Relaxed structures from a DFT study of these cases:
- bulk polar (Pca21) Hf0.5Zr0.5O2; ordered alloy, stress-free
- bulk hcp Zr; stress-free
- a shorted capacitor of polar (Pca21) Hf0.5Zr0.5O2 (001) between Zr(0001) electrodes; 8 cation planes thick, ordered alloy, hcp Zr strained to fit the film, abrupt single-domain model

They can include metastable forms, forms that only their symmetry keeps from distorting, and reference structures, such as a clean host or a free molecule. Many lattices were held, and may come from another functional. Learned potentials proposed many of the starting structures, and made any amorphous part.

A periodic stack of film and electrode (24 Hf, 96 O and 64 Zr atoms), relaxed in r2SCAN+rVV10 with its third lattice vector free:
184
Lattice="5.2453 0 0 0.0046 15.1053 0 2.3299 7.1038 31.2894" pbc="T T T"
Hf 5.067 0.233 0.093
Zr 2.447 3.024 0.055
O 3.175 1.132 0.433
O 0.543 2.1 0.451
O 3.362 6.391 0.583
O 0.682 12.093 0.638
O 3.288 11.361 0.686
O 0.684 7.08 0.82
O 4.043 4.038 1.05
O 3.969 9.007 1.116
O 1.338 4.49 1.175
O 1.316 9.463 1.21
O 1.362 14.433 1.183
O 3.959 13.975 1.279
Hf 5.37 3.094 2.398
Zr 2.763 5.455 2.428
Hf 5.368 8.123 2.509
Zr 2.744 10.409 2.482
Hf 5.398 13.066 2.501
Zr 2.767 15.417 2.479
O 4.551 1.322 3.024
O 1.919 2.108 2.951
O 4.518 6.402 3.174
O 1.897 7.125 3.178
O 4.539 11.386 3.179
O 1.918 12.136 3.168
O 3.83 4.018 3.628
O 1.184 4.419 3.685
O 3.821 9.053 3.727
O 1.21 14.497 3.712
O 1.187 9.466 3.76
O 3.859 14.073 3.755
Zr 2.424 3.05 4.933
Hf 5.05 5.391 4.964
Zr 2.417 8.08 5.03
Hf 5.04 10.416 5.026
Zr 2.432 13.105 5.026
Hf 5.048 15.44 4.976
O 3.265 1.299 5.559
O 0.648 2.066 5.582
O 3.279 6.344 5.64
O 0.647 7.091 5.689
O 3.277 11.384 5.678
O 0.642 12.137 5.681
O 3.989 3.993 6.179
O 1.354 4.411 6.201
O 1.339 14.499 6.243
O 3.987 9.04 6.268
O 1.341 9.463 6.281
O 3.994 14.085 6.265
Hf 5.381 3.049 7.463
Zr 2.753 5.4 7.492
Hf 5.391 8.099 7.54
Hf 5.388 13.121 7.536
Zr 2.769 15.45 7.515
Zr 2.767 10.428 7.561
O 1.911 2.088 8.098
O 4.543 16.435 8.148
O 4.54 6.37 8.161
O 1.913 7.13 8.171
O 4.548 11.401 8.205
O 1.919 12.171 8.167
O 3.838 4.009 8.708
O 1.187 4.418 8.718
O 3.851 9.043 8.801
O 1.2 9.471 8.813
O 3.845 14.076 8.79
O 1.208 14.503 8.776
Zr 2.435 3.023 9.985
Hf 5.056 5.393 9.989
Hf 5.041 15.423 10.04
Zr 2.412 8.104 10.074
Hf 5.033 10.421 10.085
Zr 2.418 13.1 10.078
O 3.271 6.344 10.633
O 5.891 17.163 10.64
O 5.889 7.105 10.71
O 3.244 11.351 10.675
O 5.864 12.162 10.69
O 3.276 16.4 10.666
O 3.997 4.009 11.219
O 1.357 4.407 11.221
O 3.961 9.032 11.339
O 3.985 14.062 11.331
O 1.325 14.503 11.315
O 1.329 9.476 11.353
Hf 5.38 3.031 12.465
Zr 2.753 5.409 12.482
Hf 5.387 8.126 12.585
Zr 2.774 10.448 12.648
Hf 5.396 13.093 12.607
Zr 2.772 15.418 12.577
O 4.605 11.315 13.134
O 1.978 12.242 13.103
O 1.917 17.184 13.13
O 4.544 6.367 13.153
O 1.913 7.13 13.198
O 4.559 16.429 13.207
O 3.833 4.02 13.715
O 1.185 4.403 13.719
O 3.883 9.003 13.892
O 1.196 9.477 13.909
O 3.86 14.048 13.882
O 1.241 14.516 13.862
Hf 5.04 5.377 14.964
Zr 2.434 18.155 14.967
Zr 2.388 8.079 15.094
Zr 2.381 13.089 15.146
Hf 5.031 15.434 15.067
Hf 4.982 10.403 15.176
O 3.093 11.199 15.385
O 5.733 12.275 15.412
O 3.294 16.426 15.646
O 3.322 6.359 15.677
O 5.881 7.076 15.724
O 5.982 17.113 15.765
O 3.972 3.967 16.22
O 1.314 4.458 16.213
O 6.456 14.578 16.427
O 3.829 8.902 16.478
O 6.468 9.382 16.487
O 3.889 14.136 16.453
Zr 2.798 5.316 17.486
Zr 2.699 10.437 17.535
O 4.683 11.138 17.547
Hf 5.343 13.061 17.458
Zr 2.7 15.576 17.55
Hf 5.449 18.24 17.462
Hf 5.326 7.978 17.597
O 2.062 12.391 17.583
O 3.932 17.106 18.22
O 6.516 6.457 18.276
O 6.603 16.735 18.723
O 3.974 6.856 18.753
Zr 5.159 5.228 19.717
Zr 2.558 18.336 19.701
Zr 4.845 11.007 19.755
Zr 2.186 12.545 19.776
Zr 2.276 6.72 20.196
Zr 4.916 16.804 20.152
Zr 4.699 13.926 20.544
Zr 2.012 15.256 20.566
Zr 4.504 8.336 20.661
Zr 1.893 9.57 20.693
Zr 5.804 18.535 22.502
Zr 3.149 20.07 22.531
Zr 3.386 11.11 22.646
Zr 5.617 6.447 22.694
Zr 6.019 12.286 22.746
Zr 3.091 17.043 22.705
Zr 3.297 14.001 23.255
Zr 5.732 15.537 23.273
Zr 2.869 8.01 23.485
Zr 5.476 9.338 23.646
Zr 4.399 18.412 25.298
Zr 6.953 20.108 25.323
Zr 4.267 6.221 25.546
Zr 7.094 10.825 25.513
Zr 4.432 12.226 25.497
Zr 6.94 13.934 25.688
Zr 7.01 17.092 25.653
Zr 4.285 15.471 26.025
Zr 6.498 7.929 26.422
Zr 3.879 9.054 26.444
O 6.125 12.221 26.944
Zr 2.919 18.465 28.085
Zr 5.547 19.996 28.138
Zr 2.65 12.262 28.185
Zr 5.236 13.717 28.301
Zr 5.243 10.738 28.357
Zr 2.47 15.31 28.529
Zr 5.332 16.996 28.5
Zr 2.761 21.538 28.488
Zr 2.467 9.469 29.231
Zr 5.128 7.767 29.302
O 6.551 18.476 29.518
O 3.677 13.862 29.716
O 3.544 11.252 29.905
O 3.562 16.73 29.873
O 6.305 21.126 29.98
Hf 7.486 12.599 31.181
Hf 7.353 17.532 31.231
Zr 4.681 15.146 31.253
Zr 4.801 20.165 31.27
